{"formula": "indium aluminum arsenide (In5AlAs6)", "sg": "#2", "case": "Va_In× (site 1 of 3), 36-atom supercell, elemental reference states", "xc": "rMS-RPBEl", "remark": "doubtful: it includes the strain energy of another functional's geometry", "energy of formation [eV]": 0.66}
{"formula": "intermetallic Ba4AgZn3", "sg": "#25", "case": "Va_Ag×, 32-atom supercell, elemental reference states", "xc": "PET-OMat-S (machine-learned potential)", "energy of formation [eV]": 0.87}